When O-doped InN (P63mc, 1.39% of N sites substituted, 4.5×10²⁰ cm⁻³) (periodic array of neutral dopants, at the undoped r2SCAN lattice) is calculated with DFT (r2SCAN) (remark: not checked against measurements), the change from spin-orbit coupling in the Fermi level's depth in the band (undoped host with as many electrons in rigid bands) is -0.003 eV. We ran r²SCAN on r²SCAN+rVV10 geometries on 2H-MoS2 (P63/mmc) with Re on 3.12% of the Mo sites (5.8×10²⁰ cm⁻³) (bulk layered crystal, periodic array of neutral dopants, at the undoped r2SCAN+rVV10 lattice) (remark: not checked against measurements) and found that its change from spin-orbit coupling in the Fermi level's depth in the band (undoped host with as many electrons in rigid bands) is 0.000 eV. We ran DFT (r2SCAN) on Se-site-doped ZnSe (F-43m) with 3.4×10²⁰ N atoms per cm³ (1.56% of that sublattice) (periodic array of neutral dopants, at the undoped r2SCAN lattice) (remark: not checked against measurements) and found that its change from spin-orbit coupling in the Fermi level's depth in the band (undoped host with as many holes in rigid bands) is 0.066 eV.